Crystal; Symmetry; Case; Theory; Remark; Result
MgCp2 adsorbed on fluorinated rutile TiO2(110), with 5.2 terminal F and 5.2 bridging F per nm²; -; coverage 0.87 per nm², intact; rev-vdW-DF2//r2SCAN+rVV10; "not checked against measurements; partly dissociated, with a bond stretched by over 18%; the gap nearly closes, so it's sensitive to the cell and method; depends on the slab's thickness; the surface is metastable, as it has a lower form"; binding energy to the surface (negative if bound) -1.57 eV
periodic anatase TiO2/GeO2 (001) heterostructure; -; 5 and 1 cation planes in turn, stress-free; PBEsol; not checked against measurements; energy relative to 0.833 anatase TiO2 + 0.167 rutile GeO2 55.8 meV per formula unit
α-AlF3; -; Pb_Al; DD-RSH-CAM; this method missed its lab check on levels; luminescence band width at 300 K for capture of a hole by the defect with charge 0 1.02 eV
clean Si(001)-2×1; -; "band of the rock of SnH2 bonded to Ge (mixed with the torsion of SnH2 bonded to Ge; one mode per cell) at the reacting site after the step SnH4(g) → SnH3* + H* (at neighbouring atoms of two dimers in one row (bare Si and bare Ge)), 2.4 nm² cell"; r2SCAN+rVV10; "not checked against measurements; the product may have lower forms"; integrated IR absorption intensity per cell, polarised along the surface normal 0.0 km/mol
Si on the Ni sublattice at the Σ5 (310)[001] symmetric tilt GB of NiSi2 with the fluorite structure; -; substituting for Ni 0.9 Å from the boundary plane, one antisite atom per 0.92 nm²; r2SCAN; not checked against measurements; ΔE_seg from a substitutional site in bulk NiSi2 (negative = attractive) -0.64 eV
unsupported (10-10) slab of corundum-type α-Ga2O3 (space group R-3c) containing 10 cation layers; -; indexed on a 5.0 × 5.0 × 13.4 Å cell, with 3 HF taken up on each face per 67 Å² cell; LDA on r2SCAN+rVV10 geometries; not checked against measurements; "surface energy γ (mean of both faces, relative to the crystal and free HF at 0 K) 0.32 J m-2; ΔE vs. bulk β (C2/m) and free HF, 0 K 60.3 meV per cation; energy of the bulk phase the film was cut from, relative to β (C2/m) -6.1 meV per cation; binding energy per adsorbed HF relative to the pristine film (negative for favorable binding) -2.153 eV"
Si2H6* → SiH3SiH2* + H* on Co/Si-terminated CoSi(100) with 0.6 iPr-dad per nm²; -; 1.56 nm² cell, iPr-dad: 1,4-diisopropyl-1,4-diazabutadiene; harmonic transition-state theory on rev-vdW-DF2; "this method missed its lab check on clean surfaces' barriers; it may split as it lands"; "log₁₀ of the forward rate constant k_f (s⁻¹) at 200 °C 10.4; log₁₀ of the forward rate constant k_f (s⁻¹) at 300 °C 10.8; log₁₀ of the forward rate constant k_f (s⁻¹) at 400 °C 11.1"
reaction Ir(acac)3* + H* → Ir(acac)2* + Hacac* on Ir(211) precovered with 5.5 H per nm²; -; 1.82 nm² cell, Hacac: acetylacetone (enol), acac: acetylacetonate; RPBE//rev-vdW-DF2; "the barrier may be too high, as the path starts above the reactants' lowest state; the path may rise further; only an estimate, as no saddle converged"; activation barrier with respect to the separately adsorbed reactants 2.86 eV
transition state of the gas-phase protolysis Cu(P(CH3)3)Cp + N2H4 → Cu(P(CH3)3)(NH2NH) + CpH; -; singlet path; ωB97X-D3(BJ); -; "Cu···C separation in the bond undergoing cleavage 2.74 Å; Cu-C Mayer bond order (breaking bond) 0.20; H···N separation in the bond undergoing cleavage 1.66 Å; H-N Mayer bond order (breaking bond) 0.20; r_Cu–N (forming bond) 1.89 Å; Mayer bond order of the forming Cu-N bond 0.81"
Si(001)–Si4O5N2 interface; -; "O atom (bonded to 2 Si at 1.61 to 1.67 Å with an angle of 168°; 4.8 Å from the defect's centre; 0.5 Å into the amorphous Si4O5N2 from the interface) at an O vacancy with added H (charge -1; 2.1 Å into the amorphous Si4O5N2 from the interface) in a stack"; r2SCAN ΔSCF on HSE06 geometries; "atoms' shifts narrowly missed their lab check; one small model of the interface"; defect-induced shift in the O 1s binding energy of the same atom -0.46 eV
gaseous Si(O)HMe; -; name: hydrido(methyl)oxosilicon; binary-encounter-Bethe (BEB) theory on Hartree-Fock orbitals with an ωB97M-V threshold; this method missed its lab check; peak electron-impact TICS 7.56 Å²
AlN; P6_3mc, #186; ordered alloy formed by replacing 1 out of every 8 N atoms with Te, wurtzite structure, neutral Al8N7Te cell of symmetry P3m1, in tension along [0001], other stresses relaxed; r2SCAN; the structure may change to another form before the highest stress; "deformation energy ΔE at 19.6% strain in tension 210.3 meV atom⁻¹; deformation energy ΔE at 20% strain in tension 217.9 meV atom⁻¹; deformation energy ΔE at 20.6% strain in tension 228.9 meV atom⁻¹; deformation energy ΔE at 21.2% strain in tension 239.9 meV atom⁻¹; deformation energy ΔE at 22.5% strain in tension 260.6 meV atom⁻¹"
ZrN; Fm-3m, #225; Cr_Zr, rich limits set by the pure elements or spontaneous vacancies, ignoring other compounds; optB86b-vdW on r2SCAN geometries; not checked against measurements; "solution energy of Cr under Zr-rich conditions, relative to bulk Cr 3.08 eV; solution energy of Cr under N-rich conditions, relative to bulk Cr 0.27 eV"
α-Al2O3; -; C_Al–Mg_Al center, charge -1, spin 1/2, about C1 symmetry, nucleus: Al with 6 O at 1.82 to 2.12 Å, 3.18 Å from the atom with the most spin; PBEsol on HSE06 geometries; -; "e²qQ/h of ²⁷Al 5.21 MHz; spin-up minus spin-down electron count in the atom's Voronoi cell 0.012 electrons"
amorphous In2O3 (a-In2O3); -; O atom (bonded to 4 In at 2.10 to 2.39 Å), defect-free, quenched sample 5; r2SCAN with semicore states; "such values missed their lab check; a learned potential made the glass"; NQCC C_Q for ¹⁷O 2.15 MHz
H_i near the SiO2/Al0.25Ga0.75N interface, both polar faces of Al0.25Ga0.75N; -; 3.6 Å into the amorphous SiO2 from interface 1, the metal face, (0001), of Al0.25Ga0.75N against SiO2, bonded to 1 O at charge +1, bonded to 1 Si at charge -1; HSE06; "one site in one model; one charge is only metastable; the defect moves or rebonds away from this site; not converged with the cell's size; its depth differs with its charge; this method missed its lab check; includes rebonding"; ΔQ = (Σ m_i ΔR_i²)^½ between charge states +1 and 0 23.2 amu^½ Å